DFT results

Within optB86b-vdW, a bilayer of BiTeBr (Te-Bi-Br from the bottom) in AbC BcA stacking (sites lettered from the bottom, anions in capitals) (remark: not checked against measurements) is found to have an absolute VBM position (referenced to the vacuum above) of -6.627 eV and a CBM energy referenced to the top-surface vacuum level of -5.615 eV.

Within HSE06 on r2SCAN geometries, an In atom (bonded to 5 O at 2.06 to 2.29 Å) in amorphous In-Ga-Zn-O (In:Ga:Zn = 10:1:1) (defect-free, quenched sample 5) (remark: such values missed their lab check, which had only other elements; a learned potential made the glass) is found to have a quadrupole coupling constant C_Q of ¹¹⁵In of 256 MHz.

Within r2SCAN meta-GGA, a free-standing 0.23 nm thick (100) film of HfN in Fm-3m (1 atomic layer, 300 K, current along [001]) (remark: not checked against measurements; magnetic here, unlike the bulk, perhaps spuriously; functionals differ widely on its moments; another spin state competes) is found to have a Sharvin conductance per unit width with E$_F$ shifted by -0.2 eV of 1.62 G₀/nm, a Sharvin conductance per unit width with E$_F$ shifted by -0.1 eV of 1.60 G₀/nm, a Sharvin conductance per unit width with E$_F$ shifted by +0.1 eV of 1.80 G₀/nm and a Sharvin conductance per unit width with E$_F$ shifted by +0.2 eV of 2.22 G₀/nm.

Nitrogen interstitial migration in titanium disilicide in Cmcm (in the fastest direction, along [001], under 1 bar of N2, as if the solution stayed dilute and no compound formed) was studied in RPBE + harmonic transition-state theory on rescaled r2SCAN geometries and vibrations (remark: not checked against measurements; an unconverged hop may be higher), where its base-10 logarithm of the permeability in atoms per meter per second at 100 °C equals -15.7, its base-10 logarithm of the permeability in atoms per meter per second at 400 °C equals -0.7 and its base-10 logarithm of the permeability in atoms per meter per second at 800 °C equals 6.3.

a Ti monomer at a close-packed step on Rh(100) was studied in transition-state theory on PBEsol (remark: the same calculation in r2SCAN+rVV10 missed its lab check on barriers), where its terrace hopping rate per path at 25 °C equals 0.49 s⁻¹, its terrace hopping rate per path at 100 °C equals 180 s⁻¹, its terrace hopping rate per path at 250 °C equals 140000 s⁻¹ and its terrace hopping rate per path at 400 °C equals 6e+06 s⁻¹.

Within RPBE//rev-vdW-DF2, MoCl$_5$* dissociation to MoCl$_4$* + Cl* over Cl-precovered (6.5 nm⁻²), Si-terminated tetragonal MoSi$_2$(112) (1.24 nm² cell) (remark: the surface itself rearranges; the layer rearranges into a higher form than its reference, and a lower one may exist; an adsorbed state may be short-lived; the barrier may be far too high, as the path may not begin at the reactant's lowest pose; the saddle has no imaginary mode on a rigid slab; may include a further rebuilding of the surface; the saddle is mainly another motion than the bond's breaking; further bonds break past the saddle; the reactant is unbound in this method, so this means little) is found to have a barrier height from the adsorbed reactant to the transition state of 3.33 eV.

Within LAK on r2SCAN geometries, Si-site-doped SiGe (F-43m) with 3.7×10²⁰ Se atoms per cm³ (1.56% of that sublattice) (ordered alloy, periodic array of neutral dopants, at the undoped r2SCAN lattice, site symmetry -43m, no spin-orbit coupling) (remark: not checked against measurements; its carriers are neither clearly free nor bound) is found to have a calculated mean energy of the in-gap dopant band (VBM = 0) of 0.92 eV, a calculated E$_{min}$ − E$_{VBM}$ for the impurity band in the gap of 0.56 eV, a calculated upper edge of the in-gap impurity band relative to the VBM of 1.03 eV, an in-gap impurity band filling of 98 %, a Se character of the in-gap impurity band of 12 % and a degree of localisation of the in-gap impurity band on the atoms neighbouring Se of 44 %.

Within r2SCAN meta-GGA, a Ga atom (bonded to 5 O; to 4 O without the defect; 3.11 Å from the defect) at interstitial H (charge -1; as a hydroxyl; nearest metals Ga at 2.3 Å, Ga at 2.3 Å, Zn at 2.8 Å, Zn at 3.0 Å and In at 3.0 Å) in amorphous In-Ga-Zn oxide (In:Ga:Zn = 1:2:1) (remark: not checked against measurements; a learned potential made the glass; metals trap two of the electrons, and in HSE06 such forms are almost never as stable as charge +1; includes a lasting rearrangement of the glass; without the cell's charged background, about 0.2 eV higher per unit of positive charge; with the core hole its sign may differ) is found to have an initial-state Ga 1s core-level binding energy shift relative to the Ga average in the defect-free film of -0.04 eV and an initial-state Ga 1s core-level binding energy shift relative to the same atom in the defect-free structure of -0.20 eV.